| compound | system | theory | IAO net charge q(Cu) [e] | avg. IAO charge on a bound H3SiO4 ligand [e] | net atomic charge of the most positive H from IAO population analysis [e] |
|---|---|---|---|---|---|
| Cu(H3SiO4)2⁻ (aq) | linear, singlet, ligand bound by 2 O, protonated at O ×6; ligand, in any protonation state: silicate | ωB97M-V/SMD//B3LYP-D4 with no outer waters | 0.71 | -0.85 | 0.422 |